compound; symmetry; case; method; remark; result
rubidium metavanadate; Pbcm; -; r²SCAN; -; "ω_max 1011 1/cm; frequency of the highest longitudinal optical (LO) mode at the Γ point 1011 1/cm; average phonon frequency 344 1/cm; Debye temperature from the first moment of the phonon density of states 661 K; largest gap in the phonon spectrum 149 1/cm; vibrational zero-point energy 64.0 meV atom⁻¹"
BaSeS3; Pnma; -; HSE; -; "ε∞ 5.44; RI 2.33; birefringence 0.238; normal-incidence reflectance below the band gap 0.160; electronic polarisability 18.8 Å³ per formula unit"
ZnFeGaO4; Imma; -; r2SCAN+U and HSE06; -; static k value 12.5
YPSe2S2; P-1; at T = 300 K; r2SCAN+rVV10; -; "median mean free path (MFP) of heat-conducting phonons 32 nm; median group speed of heat-conducting phonon modes 1.9 km/s; median heat-carrier lifetime 16 ps"
potassium lithium lead oxide KLi3PbO4; P-1; free carriers (electrons); HSE06 + spin-orbit coupling; -; "thermopower S with 1e+18 carriers/cm³ at 300 K -410 uV/K; thermopower S with 1e+19 carriers/cm³ at 300 K -219 uV/K; thermopower S with 1e+20 carriers/cm³ at 300 K -73 uV/K"
magnesium mercury selenide MgHgSe2; Pmn2_1; -; r2SCAN + spin-orbit coupling; The undoped crystal's own electrons and holes change the coefficient by 10 μV/K or more up to 10¹⁸ per cm³ at 900 K, and the second set's often at heavier doping and lower temperature too. Those values hang on the gap, and on giving electrons and holes the same relaxation time. r2SCAN usually makes a gap too narrow. HSE06 gives these bands a gap of 1.31 eV; "undoped electrical conductivity over relaxation time along the a axis at 600 K 0.0014 ×10¹⁸ per Ω m s; undoped electrical conductivity over relaxation time along the a axis at 900 K 0.038 ×10¹⁸ per Ω m s; σb/τ (undoped, 600 K) 0.00074 ×10¹⁸ per Ω m s; σb/τ (undoped, 900 K) 0.022 ×10¹⁸ per Ω m s; ratio of c-axis electrical conductivity to relaxation time at 600 K without doping 0.00077 ×10¹⁸ per Ω m s; ratio of c-axis electrical conductivity to relaxation time at 900 K without doping 0.023 ×10¹⁸ per Ω m s"
SrGa2O(BO3)2; R32; electrons; HSE06 + spin-orbit coupling; -; "thermopower S with 1e+18 carriers/cm³ at 900 K -560 uV/K; thermopower S with 1e+19 carriers/cm³ at 900 K -362 uV/K; thermopower S with 1e+20 carriers/cm³ at 900 K -176 uV/K"
Pt3Si; C2/m; at 300 K; r²SCAN; -; "third-order force as a percentage of the second-order force for classical thermal displacements 20; 4ph percentage of the scattering rate of heat-carrying modes 7; percentage of lattice thermal conductivity from wave-like tunnelling 7"
CaVP2O7; P-1; -; r2SCAN+U and HSE06; -; "ε∞ 2.85; ionic dielectric constant ε_ion 4.65; RI 1.69; birefringence 0.020; normal-incidence reflectance below the band gap 0.065; electronic polarisability 11.7 Å³ per formula unit"
strontium calcium phosphide Sr2CaP4; Fdd2; -; r2SCAN and r2SCAN+rVV10; -; "refractive index for light polarized along the a axis 3.082; refractive index nb (E ∥ b) 2.879; index of refraction for c-polarized light 2.797"
barium orthogermanate; P2_1/c; at T = 300 K; r²SCAN; -; "median mean free path (MFP) of heat-conducting phonons 6.8 nm; median group speed of heat-conducting phonon modes 2.0 km/s; median heat-carrier lifetime 3.0 ps"
ZnSn2O5; Cmcm; electrons; r2SCAN + spin-orbit coupling; -; "thermopower S with 1e+18 carriers/cm³ at 600 K -406 uV/K; thermopower S with 1e+19 carriers/cm³ at 600 K -216 uV/K; thermopower S with 1e+20 carriers/cm³ at 600 K -71 uV/K"
InGeSe3; P-31m; -; r2SCAN and r2SCAN+rVV10; -; wavenumber of the highest-lying longitudinal polar phonon 297 1/cm
Ag2CdSiSe2S2; Fmm2; -; r²SCAN; -; "square root of the per-axis mean-square displacement (MSD) of Ag at 0 K 0.058 Å; square root of the per-axis mean-square displacement (MSD) of Cd at 0 K 0.049 Å; square root of the per-axis mean-square displacement (MSD) of Si at 0 K 0.049 Å; square root of the per-axis mean-square displacement (MSD) of Se at 0 K 0.047 Å; square root of the per-axis mean-square displacement (MSD) of S at 0 K 0.054 Å"
La2PN; P2/c; -; r²SCAN; -; "square root of the per-axis mean-square displacement (MSD) of La at 0 K 0.036 Å; square root of the per-axis mean-square displacement (MSD) of P at 0 K 0.052 Å; square root of the per-axis mean-square displacement (MSD) of N at 0 K 0.065 Å"
Bi2MgHfO6; P21/c; -; r²SCAN; -; "square root of the a-axis mean-square displacement of Hf at 298 K 0.069 Å; b-axis RMS displacement of Hf at 298 K 0.070 Å; u_rms,∥c(Hf, 298 K) 0.065 Å; square root of the a-axis mean-square displacement of O at 298 K 0.088 Å; b-axis RMS displacement of O at 298 K 0.092 Å; u_rms,∥c(O, 298 K) 0.093 Å"
orthorhombic perovskite yttrium cobaltite; -; -; r2SCAN+U; -; "ε∞ 6.44; ionic dielectric constant ε_ion 9.22; RI 2.54; birefringence 0.060; normal-incidence reflectance below the band gap 0.189; electronic polarisability 7.89 Å³ per formula unit"
CsTa(PO4)2; C2/m; positive charge carriers (holes); r2SCAN + spin-orbit coupling; The holes are so heavy that they may hop rather than move in bands, which the calculation assumes; "(PF/τ)_max (300 K) 7.4 ×10¹⁰ W/(m K² s); (PF/τ)_max (600 K) 9.3 ×10¹⁰ W/(m K² s); (PF/τ)_max (900 K) 9.9 ×10¹⁰ W/(m K² s)"
iron aluminum germanide Fe2AlGe; Fm-3m; -; r²SCAN; -; formation energy 0.03 eV/atom
Zn4(P2S6)3; C2/m; -; HSE; -; "ε∞ 4.61; RI 2.15; birefringence 0.231; normal-incidence reflectance below the band gap 0.133; electronic polarisability 81.6 Å³ per formula unit"
tetragonal perovskite strontium stannate; -; positive charge carriers (holes); HSE06 + spin-orbit coupling; -; "(PF/τ)_max (300 K) 31 ×10¹⁰ W/(m K² s); (PF/τ)_max (600 K) 55 ×10¹⁰ W/(m K² s); (PF/τ)_max (900 K) 65 ×10¹⁰ W/(m K² s)"
pyrite-type zinc diselenide; -; -; HSE06 + spin-orbit coupling; -; ni(900 K) 7.8e+15 cm⁻³
Cu2HgSnS4; I-42m; -; r²SCAN; without LO-TO splitting; highest optical phonon frequency at Γ 343 1/cm
SrLaZnRuO6; Pc; -; r2SCAN and HSE06; -; static k value 25.6
CuC2O2N2H10Cl2; P-1; -; r2SCAN+rVV10; -; "percent change in lattice parameter a per 1% change in volume 0.35; relative change in lattice constant b (%) for a volume expansion of 1% 0.31; Δc/c (%) per 1% ΔV/V 0.32"
Bi4Se3S3; Pmc2_1; positive charge carriers (holes); r2SCAN + spin-orbit coupling; The undoped crystal's own electrons and holes change the coefficient by 10 μV/K or more up to 10¹⁹ per cm³ at 900 K, and the second set's often at heavier doping and lower temperature too. Those values hang on the gap, and on giving electrons and holes the same relaxation time. r2SCAN usually makes a gap too narrow. HSE06 gives these bands a gap of 1.11 eV; "(PF/τ)_max (300 K) 5.0 ×10¹⁰ W/(m K² s); (PF/τ)_max (600 K) 11 ×10¹⁰ W/(m K² s); (PF/τ)_max (900 K) 20 ×10¹⁰ W/(m K² s)"
FeIr2 intermetallic; Cmcm; -; r²SCAN; -; "frequency-pressure slope of the highest phonon mode 1.7 cm-1/GPa; mode gamma of the highest-energy phonon 2.02; minimum mode Grüneisen parameter for frequencies at or above 50 cm-1 2.02; elastic bulk modulus 281 GPa"
SrMo2O4(AsO4)2; P2_1/c; at T = 300 K; r²SCAN; -; "phonon frequency at which cumulative κ_lat reaches 50% of the total 61 1/cm; phonon frequency at which cumulative κ_lat reaches 90% of the total 305 1/cm"
cesium potassium ytterbium phosphide CsKYb2P2; P4mm; -; r2SCAN+rVV10; without LO-TO splitting; highest optical phonon frequency at Γ 217 1/cm
strontium bismuth copper sulfide SrBi3CuS6; Pmc2_1; -; r²SCAN; -; maximum e31,f of a clamped film 1.23 C/m2
cadmium zinc selenide CdZn4Se5; R3m; -; r²SCAN; -; "E_hull 17 meV atom⁻¹; E_coh per atom 2.78 eV/atom; density ρ 5.35 g/cm^3"
Mg2Ge2As3P; C2; electrons; HSE06 + spin-orbit coupling; -; "thermopower S with 1e+18 carriers/cm³ at 900 K -688 uV/K; thermopower S with 1e+19 carriers/cm³ at 900 K -492 uV/K; thermopower S with 1e+20 carriers/cm³ at 900 K -307 uV/K; thermopower S with 1e+21 carriers/cm³ at 900 K -145 uV/K"